Computed values

The reaction O-Zr(NEtMe)3* + N2H4 → O-Zr(NEtMe)2(NHNH2)* + HNEtMe (co-reactant's ligand exchange; following O-H* + Zr(NEtMe)4 → O-Zr(NEtMe)3* + HNEtMe; the grafted Zr is bonded to one O and one OH of the surface) on (101) face of α-cristobalite (SiO2) bearing 4.9 single silanols (≡Si–OH) per square nanometre (computational cell spanning 1.63 nm^2) was studied in r2SCAN+rVV10 (remark: this method missed its lab check on barriers; a barrierless path may exist; a higher saddle may lie on the way; a lower path may exist; other bonds change too), where its reverse barrier height measured from the adsorbed product state equals 1.14 eV.
Within RPBE//r2SCAN+rVV10, the etch step (*N)2(*NH)Ti(NH2) + HF(g) → (*N)2(*NH)TiF + NH3(g) (HF replacing NH2; Ti in place of the reacting Si atom) on NH2/NH-terminated β-Si3N4(0001) (6.0 NH2/nm², 6.0 NH/nm²) (lateral cell size: 1.50 nm²) (remark: r2SCAN+rVV10 missed its lab check on barriers; a higher saddle may lie on the way; the saddle covers only a later part of the step; the saddle covers only part of the step) is found to have an activation energy of the reverse reaction starting from the adsorbed products of 0.33 eV.
Within LC-ωPBE, a threefold-coordinated Si atom with one dangling bond and three Si neighbours, near the interface between HfSiO4 and Si(001) (0.6 Å into the Si from interface 1, the upper (001) face of Si against HfSiO4, total charge 0, reaction: Si• + H2S → Si-SH + H) (remark: one path at one site in one model; a route with other bond changes is lower; the released atom ends up bonded, not free; an end point may not be fully relaxed; more than one step, with one saddle converged; not checked against measurements) is found to have an ETS − EFS of 0.43 eV.
The reaction PH3(g) → PH2* + H* (dissociative adsorption) at two atoms of one trimer (bare As and bare As) on InAs(111)B-2×2 free of foreign adsorbates (1.92 nm² simulation cell) was studied in rev-vdW-DF2//r2SCAN+rVV10 (remark: r2SCAN+rVV10 missed its lab check on barriers; other bonds change too), where its energy barrier of the reverse step equals 0.52 eV.
The etch step COF2(g) → COF (on 1 P) + F (on 1 In) (COF2 breaking its C-F bond) on clean InP(110) slab (in-plane supercell area: 1.47 nm2) was studied in ωB97M-V//r2SCAN+rVV10 (remark: not checked against measurements; the path starts from an adduct; the saddle covers only a later part of the step; the saddle covers only part of the step), where its Eb,rev equals 0.55 eV.
Within HSE06, an O vacancy near the interface of amorphous SiO2 on β-Ga2O3(-201) (0.4 Å into the amorphous SiO2 from interface 1, total charge +1, reaction: H in the O vacancy → the vacancy + H on a nearby anion) (remark: one path at one site in one model; an end point may not be fully relaxed; the climb out of an intermediate well exceeds this barrier; more than one step, with one saddle converged; the products have a lower arrangement; not checked against measurements) is found to have an ETS − EFS of 0.25 eV.
The reaction Si-H* + MnCp2 → Si-Mn(C5H5)* + CpH (ligand exchange on a hydrogen-ended surface) on Si(100)-(2×1) with H-Si-Si-H surface dimers (1.18 nm² simulation cell) was studied in r2SCAN+rVV10 (remark: not checked against measurements; a higher saddle may lie on the way; a spin crossing wasn't calculated; its electronic state is in doubt; the path was followed in a higher electronic state; the saddle covers only a later part of the step; the saddle covers only part of the step), where its reverse reaction barrier relative to the adsorbed product state equals 1.05 eV.
Within RPBE, a dangling bond on a Ga atom back-bonded to two Sb and one O, near the interface between Al2O3 and GaSb(001) terminated by Ga (0.2 Å into the GaSb from interface 1, the upper cation-terminated (001) face of GaSb against Al2O3, total charge 0, reaction: Ga• + H2O → Ga-OH + H) (remark: one path at one site in one model; more than one step, with one saddle converged; the released atom ends up bonded, not free; the products have a lower arrangement; not checked against measurements) is found to have an ETS − EFS of 0.57 eV.